Simulation summary

A Ni-for-Mg substitution (site 1 of 2) in clinopyroxene MgGeO$_{3}$ (C2/c, no. 15) (substituted fraction x = 1/8) was studied in LDA+U, where its net spin magnetization integrated over the cell equals 2 μ_B and its maximum local spin moment equals 1.735 μ_B.
Within r2SCAN, a (010) slab of USi (Pnma, no. 62) (5.2 Å thin film) is found to have a D(E) averaged from about 0.2 eV below to about 0.2 eV above E$_{F}$ of 1.101 states/eV per atom, a DOS spin polarization near E$_{F}$ of 45.80 % and a maximum local spin moment of 2.229 μ_B.
Zr3Co2In3 (P31m) was studied in r2SCAN+rVV10+SOC, where its D(E) averaged from about 0.4 eV below to about 0.4 eV above E$_{F}$ equals 0.554 states/eV per atom.
A (11-20) slab of GaAl$_{3}$As$_{3}$Sb (P3m1, no. 156) (6.1 Å thin film) was studied in r2SCAN, where its VBM depth below vacuum equals 5.42 eV.
Within PBEsol, a (001) slab of Hf$_{2}$CrN$_{3}$ (Immm, no. 71) (9.2 Å thin film) is found to have a net spin moment of 0.48 μB/atom.
Within LDA, the (110) surface of Si2CGe (Fmm2) (9.7 Å film) is found to have an E$_{vac}$ − E$_{CBM}$ of 4.61 eV.
A (11-20) slab of Ti$_{4}$InC$_{2}$P (P-6m2, no. 187) (6.2 Å thin film) was studied in r2SCAN+SOC, where its calculated bandgap equals 0.00 eV.
Within PBEsol, BaCoSi (P4/nmm, no. 129) is found to have a volume of 24.8 Å3/atom.
Within PBEsol, a (010) slab of YScFe$_{2}$CGe$_{2}$ (Cm, no. 8) (7.7 Å thin film) is found to have a calculated bandgap of 0.00 eV.
A (001) slab of Y$_{2}$GeSb (Cmcm, no. 63) (8.2 Å thin film) was studied in SG4, where its D(E) averaged from about 0.2 eV below to about 0.2 eV above E$_{F}$ equals 0.462 states/eV per atom.
Within SevenNet-l3i5 (machine-learned potential), a neutral vacant S site (site 3 of 4) in MgCd$_{5}$S$_{6}$ (R3, no. 146) (pure-element reservoirs, 24-atom supercell) is found to have a defect formation enthalpy ΔH$_{f}$ of 2.80 eV.
A Gd-for-Ta substitution in 2H-TaSe$_{2}$ (P6$_{3}$/mmc, no. 194) (substituted fraction x = 1/8) was studied in SCAN+rVV10 (remark: doubtful: it includes the strain energy of another functional's geometry), where its substitution energy equals -0.80 eV.
Within HSEsol, a (11-20) slab of AuIn$_{2}$Sn$_{2}$Sb (R-3m, no. 166) (8.1 Å thin film) (remark: doubtful: it includes the strain energy of another functional's geometry) is found to have a surface energy σ of 0.49 J m-2.
Au substituting for Pd in BaPd2Al3 (Cmcm) (1 in 8) was studied in r2SCAN, where its D(E) averaged from about 0.4 eV below to about 0.4 eV above E$_{F}$ equals 0.401 states/eV per atom.
A Si-for-Al substitution (site 1 of 3) in CuAl$_{5}$ (P4/mmm, no. 123) (substituted fraction x = 1/20) was studied in r2SCAN, where its D(E) averaged from about 0.4 eV below to about 0.4 eV above E$_{F}$ equals 0.340 states/eV per atom.
A Ga-for-Ti substitution in ScAgTiS$_{4}$ (Imma, no. 74) (substituted fraction x = 1/4) was studied in MACE-MPA-0 (machine-learned potential), where its substitution energy equals 2.79 eV.
CoNi (P-6m2, no. 187) was studied in PBEsol, where its formation energy per atom equals 0.00 eV per atom.
As measured, Ni0.3333TiS2 (alloy) has a band gap of 0 eV (a metal, no gap). Ti3NiS6 (R-3) was studied in r2SCAN, where its calculated bandgap equals 0.00 eV.
A (11-20)-oriented film of LaCrAs$_{2}$ (thickness: approx. 8 Å, indexing: ordered cell, substitution: Y for outermost La) was studied in r2SCAN, where its D(E) averaged from about 0.2 eV below to about 0.2 eV above E$_{F}$ equals 0.376 states/eV per atom, its DOS spin polarization near E$_{F}$ equals 11.43 % and its maximum local spin moment equals 3.935 μ_B.
Within r2SCAN, a (010) slab of Ag$_{2}$Te$_{3}$ (Immm, no. 71) (13.0 Å thin film) (remark: doubtful) is found to have a D(E) averaged from about 0.2 eV below to about 0.2 eV above E$_{F}$ of 0.282 states/eV per atom.
The (001) surface of La2NiS (Cmcm) (6.2 Å film) was studied in PBEsol, where its surface energy σ equals 1.10 J m-2.
A (001)-oriented film of NbRhPt$_{3}$ (~8 Å thick ({110} of the parent tetragonal lattice), outermost Nb replaced by Ta) was studied in PBEsol, where its E$_{vac}$ − E$_{F}$ equals 5.11 eV.
Within PET-OMat-S (machine-learned potential), Fe4As4SbP3 (Cm) is found to have a formation energy per atom of -0.28 eV per atom.
Sr$_{4}$Sn$_{2}$Bi$_{5}$ (P2/m, no. 10) was studied in r2SCAN+SOC, where its formation energy per atom equals -0.69 eV per atom.